2H-AlN, (O_{N}–Ge_{Al}) defect complex / hybrid DFT (HSE06) / metastable (2+/+) charge transition level above the VBM 3.14 eV / metastable (2+/+) charge transition level below the CBM 2.46 eV / metastable (+/0) charge transition level above the VBM 2.99 eV / metastable (+/0) charge transition level below the CBM 2.61 eV / metastable (0/-) charge transition level above the VBM 5.50 eV / metastable (0/-) charge transition level below the CBM 0.10 eV